First-principles data

Crystal	Space group	System	Theory	Calculated Eg [eV]
V4CoNi3Si4	Pmm2, No. 25	at 4 GPa	HISS	0.0